Computed values

## Y6Ru5Cu (Immm)
r2SCAN results
ratio of absorption cross-section to particle volume for a small sphere suspended in water at wavelengths of 400 to 700 nm: 20 μm²/μm³
ratio of absorption cross-section to particle volume for a small sphere suspended in water at wavelengths of 700 to 1350 nm: 6.0 μm²/μm³

## Sr2Ir2In3Sn (Cm)
r2SCAN results
ratio of absorption cross-section to particle volume for a small sphere suspended in water at wavelengths of 400 to 700 nm: 21 μm²/μm³
ratio of absorption cross-section to particle volume for a small sphere suspended in water at wavelengths of 700 to 1350 nm: 6.4 μm²/μm³

## Ca2AgSi (P21/m)
r2SCAN results
ratio of absorption cross-section to particle volume for a small sphere suspended in water at wavelengths of 400 to 700 nm: 24 μm²/μm³
ratio of absorption cross-section to particle volume for a small sphere suspended in water at wavelengths of 700 to 1350 nm: 5.0 μm²/μm³

## Sr3Al2Ge3 (Cmcm)
r2SCAN results
ratio of absorption cross-section to particle volume for a small sphere suspended in water at wavelengths of 400 to 700 nm: 9.5 μm²/μm³
ratio of absorption cross-section to particle volume for a small sphere suspended in water at wavelengths of 700 to 1350 nm: 4.0 μm²/μm³

## Cu4Zn5Si (C2/m)
r2SCAN results
ratio of absorption cross-section to particle volume for a small sphere suspended in water at wavelengths of 400 to 700 nm: 15 μm²/μm³
ratio of absorption cross-section to particle volume for a small sphere suspended in water at wavelengths of 700 to 1350 nm: 2.8 μm²/μm³

## VRh4Pt2 (C2/m)
r2SCAN results
ratio of absorption cross-section to particle volume for a small sphere suspended in water at wavelengths of 400 to 700 nm: 6.8 μm²/μm³
ratio of absorption cross-section to particle volume for a small sphere suspended in water at wavelengths of 700 to 1350 nm: 1.7 μm²/μm³

## Ba2ZnSn (P21/m)
r2SCAN results
ratio of absorption cross-section to particle volume for a small sphere suspended in water at wavelengths of 400 to 700 nm: 21 μm²/μm³
ratio of absorption cross-section to particle volume for a small sphere suspended in water at wavelengths of 700 to 1350 nm: 5.7 μm²/μm³

## Ag2AuZnGa (P21/m)
r2SCAN results
ratio of absorption cross-section to particle volume for a small sphere suspended in water at wavelengths of 400 to 700 nm: 13 μm²/μm³
ratio of absorption cross-section to particle volume for a small sphere suspended in water at wavelengths of 700 to 1350 nm: 2.9 μm²/μm³

## Ba4Mg3Ga (P4/mmm)
r2SCAN results
ratio of absorption cross-section to particle volume for a small sphere suspended in water at wavelengths of 400 to 700 nm: 30 μm²/μm³
ratio of absorption cross-section to particle volume for a small sphere suspended in water at wavelengths of 700 to 1350 nm: 9.4 μm²/μm³

## Pd8Al2Se (C2/m)
r2SCAN results
ratio of absorption cross-section to particle volume for a small sphere suspended in water at wavelengths of 400 to 700 nm: 18 μm²/μm³
ratio of absorption cross-section to particle volume for a small sphere suspended in water at wavelengths of 700 to 1350 nm: 6.0 μm²/μm³

## CaRu2C2 (Fddd)
r2SCAN results
ratio of absorption cross-section to particle volume for a small sphere suspended in water at wavelengths of 400 to 700 nm: 12 μm²/μm³
ratio of absorption cross-section to particle volume for a small sphere suspended in water at wavelengths of 700 to 1350 nm: 4.8 μm²/μm³

## SrAgAl (Pnma)
r2SCAN results
ratio of absorption cross-section to particle volume for a small sphere suspended in water at wavelengths of 400 to 700 nm: 19 μm²/μm³
ratio of absorption cross-section to particle volume for a small sphere suspended in water at wavelengths of 700 to 1350 nm: 4.7 μm²/μm³